Calculated properties

r2SCAN predicts that the (001) surface of Sc6FeZn5 (Immm) (20.6 Å film) has a vacuum work function of 3.8 eV.
r²SCAN+rVV10 gives the Sc6Se5(110) surface (C2/m, No. 12) (10.8 Å thick layer) a vacuum work function of 3.0 eV.
PBEsol predicts that the CuZrLa(001) surface (Cmcm, No. 63) (4.9 Å thick layer) has an electronic density of states near the Fermi level (within about 0.2 eV) of 1.547 states/eV per atom.
HSEsol gives a neutral native Ir interstitial (Ir_i) in Ir2Zr2La (I4/mmm, No. 139) (supercell of 25 atoms) an electronic density of states near the Fermi level (within about 0.4 eV) of 0.562 states/eV per atom.
SOGGA gives neutral Sn on the Nb site (Sn_Nb) (14-fold site) in Sn2FeNb6 (P31m, No. 157) (27-atom supercell, referenced to the pure elements) (remark: doubtful: it includes the strain energy of another functional's geometry) a defect formation energy of 0.1 eV.
SevenNet-0 (machine-learned potential) predicts that Cu4Ag3LiBa4As8 (I-42m, No. 121) has a polycrystalline transverse sound velocity of 1.734 km/s and a Debye temperature ΘD from the average sound velocity of 208.2 K.
r2SCAN gives a neutral Zn vacancy (Vac_Zn) in ZnRu2V (Fm-3m, No. 225) (supercell of 32 atoms) an electronic density of states near the Fermi level (within about 0.4 eV) of 0.887 states/eV per atom.
vdW-DF-C09 predicts that Zn substituting for Cu in Pt3Cu2 (P-3m1) (1 in 14) (remark: doubtful: it includes the strain energy of another functional's geometry) has a substitutional energy of -1.0 eV.
TASK predicts that the (110) surface of SrGeN2 (I-42d) (8.0 Å film) has a theoretical Eg of 3.1 eV.
PBEsol predicts that a Nb dopant on a Zn site (Nb_Zn) in zinc gallate spinel (1-in-4 replacement) (remark: doubtful: the moment doesn't fit the electron count, so bands are partly filled on this k-mesh) has a total magnetization of the cell of 2.125 Bohr magnetons and a maximum local spin moment of 1.065 Bohr magnetons.
r2SCAN gives a neutral S vacancy (Vac_S) (next to 1 Mo and 2 Nb) in a sheet of NbMoVS6 (supercell of 27 atoms) (remark: doubtful) a valence band maximum below the vacuum level of 6.1 eV.
vdW-DF3-opt1 predicts that zinc-blende MgSe (F-43m) has a hole eff. mass (directional harmonic avg.) of 0.510 mₑ.
TM predicts that the AuPtTi(110) surface (P4/nmm, No. 129) (9.5 Å thick layer) has a vacuum work function of 4.8 eV.
TM gives L21 GaNi2Nb an electronic density of states near the Fermi level (within about 0.4 eV) of 0.655 states/eV per atom.
HSE06 predicts that MgPb4Se5 (C2/m) has a mean nearest-neighbour (NN) distance of lead for a coordination number of 6 of 3.077 angstrom.
r2SCAN predicts that a neutral native Se interstitial (Se_i) in La3Se2S (P-3m1, No. 164) (supercell of 24 atoms) has a largest displacement of a host atom of 2.475 angstrom.